First-principles data

[DFT-r2SCAN] an O vacancy with added S near the interface of amorphous HfO2 on amorphous In2O3, 2.0 Å into the amorphous HfO2 from interface 1 (remark: one site in one model; a metastable level in HSE06; includes a wider rearrangement of the stack; the same calculation in HSE06 missed its lab check): transition level above valence band of amorphous In2O3 (+3/+2) = 0.20 eV
[r2SCAN+rVV10] amorphous SiO2 with 4.1 OH per nm², reaction AlMe3 → AlC2H6* + CH3* (AlMe3 = trimethylaluminium), 1.45 nm² cell (remark: one patch of a glass that a learned potential made; the slab has a lower form): length of the new C-Si bond in the product = 1.82 Å
[DFT-HSE06] ScCu₂Si₂ [I4/mmm], crystal structure from r2SCAN: mean Fermi velocity = 9.25 ×10⁵ m/s
[HSE06 on r2SCAN geometries] amorphous InGaZnO₄ (a-InGaZnO₄), H atom (neighbours Ga at 1.63 Å (which has 3 O), In at 2.13 Å (5 O); nearest O at 2.70 and 2.80 Å) at an O vacancy holding one H (charge +1; as H on metal; the missing O was bonded to 2 In, 1 Ga and 1 Zn; nearest metals Ga at 1.7 Å, In at 2.4 Å, Zn at 2.6 Å, In at 2.8 Å and Zn at 3.2 Å) (remark: such values missed their lab check, which had only other elements; a learned potential made the glass): quadrupole coupling C_Q of ²H = 0.073 MHz, field-gradient asymmetry η = 0.11
[DFT-HSE06] F_O in amorphous In-Ga-Zn-O (In:Ga:Zn = 5:1:6), O site originally coordinated by four In atoms at 1.99, 2.19, 2.20 and 2.24 Å (remark: a learned potential made the glass; not checked against measurements; one site in one model): transition level below conduction band (+1/-1) = -0.52 eV
[DFT-HSE06] Si-I, substitutional Ir atom (IrSi), charge 0, spin 1/2, about C3v symmetry, nucleus: Si with 4 Si at 2.35 to 2.36 Å, 5.86 Å from the atom with the most spin, mean of 3 alike (remark: the isotropic part lacks core polarization): isotropic ²⁹Si hyperfine coupling a = -19.7 MHz, axial ²⁹Si hyperfine coupling b (A∥ = a + 2b) = -3.17 MHz
[transition-state theory on r2SCAN+rVV10] a-WO₃ surface (4.1 OH nm⁻²) representing the native oxide of tungsten, reaction O-[C3H9Si]* + MoCl5 → O-MoCl4* + [C3H9Si]Cl at a full inhibitor layer of (dimethylamino)trimethylsilane (bound by SiMe3(NMe2) + H* → SiC3H9* + C2H7N; 2.7 per nm²), less one molecule per cell,, A = 1.46 nm², P = 10 Pa (remark: not checked against measurements; an unconfirmed saddle; one patch of a glass that a learned potential made; other bonds change too; with estimated vibrations): log10 of the net rate per site in s⁻¹, ignoring competing reactions (250 °C) = -17.9, log10 of the net rate per site in s⁻¹, ignoring competing reactions (400 °C) = -14.0, log10 of the net rate per site in s⁻¹, ignoring competing reactions (550 °C) = -11.5
[PBE0-D3(BJ)//ωB97X-D3(BJ)] gas-phase dissociative electron attachment e⁻ + CH2=CHCN → C2H3 + CN⁻, parent molecule: acrylonitrile (remark: not checked against measurements): thermochemical threshold energy at 0 K = 1.90 eV
[r2SCAN on HSE06 geometries] beta-Ga₂O₃, Ga vacancy defect (VGa), charge 0, spin 1/2, on the Ga site with 4 O at a mean 1.84 Å, about C1 symmetry, nucleus: Ga with 4 O at 1.80 to 1.99 Å, 2.76 Å from the atom with the most spin (remark: this charge is never the stable one): quadrupole coupling eQVzz/h of ⁶⁹Ga = 48.0 MHz, net spin on the atom (in its Voronoi cell) = -0.002 electrons
[r2SCAN+rVV10] Si₀.₅Ge₀.₅(100)-2×1 capped with one F per dimer atom, etch step (*Si)2(*SiF)GeF → the surface without it + GeF2(g) (GeF2 leaving, with its neighbour's F), four-coordinate germanium site, initial bond distances 1.74 Å to fluorine and 2.40, 2.41 and 2.46 Å to silicon, 1.22 nm² cell (remark: one random arrangement of the alloy; the saddle covers only part of the step): Ge-F distance at the transition state (a bond that the reaction forms) = 3.77 Å, Si-F distance at the transition state (a bond that the reaction breaks) = 1.57 Å, Ge-Si distance at the transition state (a bond that the reaction breaks, shortest of 3) = 2.50 Å, Ge-Si distance at the transition state (a bond that the reaction breaks, longest of 3) = 3.81 Å, lower bound on the transition state's imaginary frequency = 76 cm-1
[DFT-HSE06] vacant O site near the interface of orthorhombic-phase HfO₂(100) on amorphous SiO₂, 0.7 Å into the orthorhombic HfO2 from interface 1, total charge +1, reaction: H in the O vacancy → the vacancy + H on a nearby anion (remark: one path at one site in one model; not checked against measurements): forward barrier = 3.10 eV, reverse barrier = 0.37 eV, reaction energy (final less initial state) = 2.73 eV
[transition-state theory on optB88-vdW//r2SCAN+rVV10] amorphous Si3N4 with 4.3 NH2 and 4.3 NH per nm², reaction N-[C4H8O]* + RuCp2 → N-Ru(C5H5)* + [C4H8O]C5H5* (RuCp2 = bis(cyclopentadienyl)ruthenium) at a full inhibitor layer of butanal (bound by butanal → C4H8O*; 0.9 per nm²), 1.16 nm² cell, gas at 10 Pa (remark: not checked against measurements; a higher saddle may lie on the way; from a constrained structure, not a true saddle; its edge-sharing tetrahedra may be unusually reactive; one patch of a glass that a learned potential made; the product can fall back, so it assumes a further step that takes 1 s; the slab has a lower form; with estimated vibrations): log10 of the net rate per site in s⁻¹, ignoring competing reactions (150 °C) = -32.2, log10 of the net rate per site in s⁻¹, ignoring competing reactions (250 °C) = -27.0, log10 of the net rate per site in s⁻¹, ignoring competing reactions (350 °C) = -24.8
[r2SCAN-D4//ωB97X-D3(BJ)] the gas-phase dissociation Ir(C5Me5) → Ir + C5Me5 (remark: not checked against measurements; includes a large, rough spin-orbit shift; a ground state's spin is unsure): bond dissociation energy at 0 K = 3.21 eV
[optB88-vdW on rev-vdW-DF2 geometries] unmodified ruthenium (0001), ordered monolayer of the sulfonic acid C8H18O3S (R-SO3H → RSO3* + ½ H2, R = octyl), Γ = 4.54 molecules nm⁻², 2/cell (remark: not checked against measurements): reaction energy per molecule (from the uncoated surface and the gas, negative if favourable) = -2.74 eV
[r2SCAN+rVV10//rev-vdW-DF2] OH/NiSi(010) (Ni/Si-terminated, axis convention b < a < c) (remark: the same calculation in rev-vdW-DF2 missed its lab check): formation energy (against H2O(g) and H2(g)) = -1.39 eV
[rev-vdW-DF2 on r2SCAN+rVV10 geometries] single Ti atom on suspended graphene with a hexavacancy (one C6 ring missing) whose 6 rim atoms are each saturated with one H (remark: the same calculation in r2SCAN+rVV10 missed its lab check; a site away from the opening is lower): binding energy (at its deepest site, against the free atom, positive if bound) = 1.97 eV, energy relative to an adatom on the pristine sheet (at its deepest site) = -0.20 eV